Simulation summary

When V substituting for Si (site 2 of 2) in ZrSiC2 (space group P3m1) (1 in 8) is calculated with hybrid DFT (HSE06), the calculated widest gap in the density of states around E_F is 1.447 eV, the calculated highest occupied to lowest unoccupied eigenvalue gap is 0.000 eV, the total magnetic moment per cell is 1 Bohr magnetons and the max. atomic spin moment m_s is 0.110 Bohr magnetons.

When As substituting for Se (3-fold site) in rhombohedral Bi2Se3 (space group R-3m) (16.7% As) is calculated with r²SCAN+rVV10, the calculated widest gap in the density of states around E_F is 0.422 eV and the calculated highest occupied to lowest unoccupied eigenvalue gap is 0.000 eV. When undoped Bi2Se3 (tetradymite, R-3m) is measured, the band gap is 0.27 eV (298 K).